compound; symmetry; case; theory; remark; result
tetragonal LiFrTe; P4/nmm; -; HSE06; -; "a 5.073 angstrom; c lattice constant 8.519 angstrom; ρ 5.416 g/cc; average distance from each atom to its closest neighbor 3.221 angstrom; average distance from Li to its 4 nearest neighbors 2.912 angstrom"
Ga₅Ba; -; thin (10-10)-oriented layer, thickness ≈ 8 Å; HSE06; -; WF 4.03 eV
orthorhombic ordered Cd₀.₇₅Hg₀.₂₅Se; Pmn2₁; (110) face, t_film = 11.3 Å; HISS; -; calculated minimum direct band gap 2.199 eV
WSSe; -; sheet; vdW-DF-cx; -; E_vac − E_VBM 5.68 eV
monoclinic Sn₄S₆SeTe; Cm; antimony dopant on a tin site (next to 5 S and 1 Te), sublattice concentration 1/8; MACE-MPA-0 (machine-learned potential); -; ΔE_sub 0.72 eV
monoclinic Al₆Ir₅; C2/m; tin dopant on an aluminum site (12-fold site), sublattice concentration 1/18; GAM; -; near-Fermi-level density of states (DOS, window half-width ≈ 0.4 eV) 0.268 states/eV per atom
monoclinic Ag₉Ge₂O₈I; C2/m; nitrogen dopant on an oxygen site (site 3 of 3), sublattice concentration 1/16; PBEsol; -; near-Fermi-level density of states (DOS, window half-width ≈ 0.4 eV) 0.322 states/eV per atom
triclinic BiBr (bismuth(I) bromide); P-1; tin dopant on a bismuth site (site 3 of 4), sublattice concentration 1/16; r²SCAN; doubtful: it includes the strain energy of another functional's geometry; ΔE_sub 0.90 eV
triclinic NiS₆F₂; P-1; -; r2SCAN+rVV10; doubtful: it includes the strain energy of another functional's geometry; formation energy -0.62 eV atom⁻¹
tetragonal AlNi₈; I4/mmm; (001) face, t_film = 3.5 Å; PBEsol; -; WF 5.03 eV
tetragonal MgGeN₂ (magnesium germanium nitride); I-42d; -; PET-OMAD-S (machine-learned potential); -; cell volume per atom 11.8 Å3/atom
hexagonal GaFe₃Ta₂; P6₃/mmc; -; SevenNet-l3i5 (machine-learned potential); -; formation energy -0.32 eV atom⁻¹